- an O vacancy near the interface of monoclinic HfO2(001) on amorphous SiO2, 6.2 Å into the amorphous SiO2 from interface 2, at a site bonded to 2 Si: HISS (remark: one site in one model; shallow levels aren't counted; includes a wider rearrangement of the stack) q_stable at EF = E_VBM of monoclinic HfO₂ 2 e, stable charge state at EF = E_CBM of monoclinic HfO₂ 0.00 e